Calculated properties

| formula | symmetry | system | method | result |
|---|---|---|---|---|
| monoclinic InSeO3F | P2_1/m | (1 0 0) facet, 8.4 Å thin film | HSE | ionisation energy 8.58 eV |
| K3NbSe2Te2 | Fmm2 | (110) surface, 20.2 Å film | HSE | calculated band gap 2.07 eV |
| orthorhombic ScAsTe | Pnma | (010) surface, film 7.8 angstroms in thickness | HISS | calculated band gap 1.00 eV |
| tetragonal TaZn<sub>3</sub> | P4/mmm | - | rev-vdW-DF2 | density of states N(E) averaged over approximately E<sub>F</sub> ± 0.4 eV 0.261 states/eV per atom |
| monoclinic YTiCu<sub>3</sub>Pd<sub>3</sub> | Pm | - | HSE | density of states N(E) averaged over approximately E<sub>F</sub> ± 0.4 eV 0.418 states/eV per atom |
| tetragonal Ti<sub>2</sub>AlSn | P4/mmm | - | LDA | density of states N(E) averaged over approximately E<sub>F</sub> ± 0.4 eV 0.798 states/eV per atom |
| tetragonal Na<sub>4</sub>UO<sub>5</sub> | I4/m | niobium incorporated on the uranium sublattice, 1 out of 4 | LDA+U | total spin magnetic moment of the cell 0.981 Bohr magnetons; maximum site-projected spin moment 0.162 Bohr magnetons |
| monoclinic ordered Li<sub>2</sub>Si<sub>0.5</sub>Ge<sub>0.5</sub>S<sub>3</sub> | Cm | - | PBEsol+D3(BJ) | m<sub>h</sub>* (harmonic average over directions) 0.967 m_0 |
| tetragonal NiCu | I4<sub>1</sub>/amd | (001) surface, film 8.7 angstroms in thickness | PET-OMat-S (machine-learned potential) | E<sub>surf</sub> 2.08 J m-2 |
| Ta3Fe | Pm-3n | - | HISS | calculated band gap 0.00 eV |
| baddeleyite (zirconium dioxide) | - | gallium incorporated on the zirconium sublattice, 1 out of 8 | HSE | maximum site-projected spin moment 0.576 Bohr magnetons |
| Ba2MgZn3Si4 | P-4m2 | Pb substituting for Si (site 1 of 3), 25% Pb | LDA | density of states N(E) averaged over approximately E<sub>F</sub> ± 0.4 eV 0.207 states/eV per atom |